* AuCu5Zn2 (Pbam, no. 55), neutral missing Cu atom (v_Cu) (site 2 of 3), periodic cell with 32 atoms: BLYP density of electronic states g(E) within roughly 0.4 eV on either side of the Fermi level 0.278 states/eV per atom
* IrCo6 (P-6m2, no. 187), substitutional Fe on the Ir site (Fe_Ir), doped with 16.7% iron: PBEsol (remark: doubtful: differences from other cells or methods may come from unequal k-meshes, smearings or other settings) net magnetic moment of the simulation cell (spin only) 59.42 Bohr magnetons
* Nb5Fe (Cmmm, no. 65): PBEsol density of electronic states g(E) within roughly 0.2 eV on either side of the Fermi level 0.839 states/eV per atom, spin polarization near EF 3.63 %, largest on-site spin moment 0.559 Bohr magnetons
* Ba3Ca (P4/mmm, no. 123): PET-OMAD-S (machine-learned potential) ΔEf 0.01 eV per atom
* SrRuP (P4/nmm, no. 129), neutral missing P atom (v_P), periodic cell with 24 atoms: optB88-vdW density of electronic states g(E) within roughly 0.4 eV on either side of the Fermi level 0.688 states/eV per atom
* BeAg2SiTe4 (I-4, no. 82): LDA calculated maximum gap around the Fermi energy 0.870 eV, calculated E_LUMO − E_HOMO 0.870 eV
* KSrSb (P63/mmc, no. 194), (10-10) surface, film thickness 10.0 Å: r2SCAN+D3(BJ)-ATM+SOC ionisation energy 3.65 eV
* Ag25Ge2 (Immm, no. 71), short dopant–dopant distance: r2SCAN shortest Ge···Ge pair distance d_min 2.988 Å
* La5GeSe4 (I4/m, no. 87), neutral H interstitial defect (H_i), periodic cell with 30 atoms: r2SCAN density of electronic states g(E) within roughly 0.4 eV on either side of the Fermi level 0.453 states/eV per atom
* PtCu5 (Cm, no. 8), substitutional Li on the Cu site (Li_Cu) (site 5 of 5), 1 in every 30 substituted: r2SCAN density of electronic states g(E) within roughly 0.4 eV on either side of the Fermi level 0.353 states/eV per atom
* tetragonal Pb3O4, substitutional Sr on the Pb site (Sr_Pb) (6-fold site), 1 in every 12 substituted: DD-r2SCANH (remark: doubtful: the moment doesn't fit the electron count, so bands are partly filled on this k-mesh) calculated maximum gap around the Fermi energy 1.746 eV, calculated E_LUMO − E_HOMO 0.000 eV, net magnetic moment of the simulation cell (spin only) 1 Bohr magnetons, largest on-site spin moment 0.093 Bohr magnetons [experiment: undoped Pb3O4 (red lead, P42/mbc): band gap = 2.14 eV]
* Ba2TiNbO6 (Fm-3m, no. 225): PBEsol+DMFT maximum PM-phase persistent d-shell moment 0.167 Bohr magnetons, largest unscreened (instantaneous) d-shell local moment 1.424 Bohr magnetons
* MgPb2S2Se (I4/mmm, no. 139), substitutional P on the Se site (P_Se), 1 in every 5 substituted: r2SCAN calculated E_LUMO − E_HOMO 0.000 eV
* orthorhombic EuI2 (Pbca, no. 61), (010) surface, film thickness 14.8 Å: HSE06 largest on-site spin moment 6.979 Bohr magnetons
* Mg3PdAl3Ge2 (P-62m, no. 189): vdW-DF3-opt2 ΔEf -0.38 eV per atom
* MnPd4CuNi3 (Fmm2): MACE-MPA-0 (machine-learned potential) cell volume per atom 13.5 Å³/atom
* Fe3CoPt4 (P4/mmm, no. 123), (110) surface, film thickness 5.7 Å: HSE06 (remark: doubtful: the cells may be in different spin or electronic states, so their differences needn't come from the stated change) density of electronic states g(E) within roughly 0.2 eV on either side of the Fermi level 0.332 states/eV per atom, spin polarization near EF -28.30 %, largest on-site spin moment 3.699 Bohr magnetons
* In2SiS2Se (P-1, no. 2), nanosheet, 1L nanosheet: SCAN calculated band-gap energy 2.39 eV
* Y8SiAs4S3 (R-3m, no. 166), neutral missing As atom (v_As) (site 1 of 2), 32-site supercell, all Δμ = 0 relative to the elemental phases: r2SCAN+SOC (remark: doubtful: it includes the strain energy of another functional's geometry) E_form 4.10 eV
* Sc2AlSi2 (C2/m), Sb substituting for Si, 1 in 12: MS-B86bl density of electronic states g(E) within roughly 0.4 eV on either side of the Fermi level 0.427 states/eV per atom
* HgZn2SSe2 (I-4m2): HSE06 calculated maximum gap around the Fermi energy 1.400 eV, calculated E_LUMO − E_HOMO 1.400 eV
* β-InSe, substitutional Fe on the In site (Fe_In), 1 in every 16 substituted: rVV10 (remark: doubtful: the moment doesn't fit the electron count, so bands are partly filled on this k-mesh) net magnetic moment of the simulation cell (spin only) 4.775 Bohr magnetons, largest on-site spin moment 3.373 Bohr magnetons
* Sr2AgGa (P21/m, no. 11): optB88-vdW density of electronic states g(E) within roughly 0.4 eV on either side of the Fermi level 0.719 states/eV per atom
* L12 Pd3Sn, substitutional Ir on the Pd site (Ir_Pd), 1 in every 24 substituted: r2SCAN+SOC (remark: doubtful: it includes the strain energy of another functional's geometry) substitution energy 1.19 eV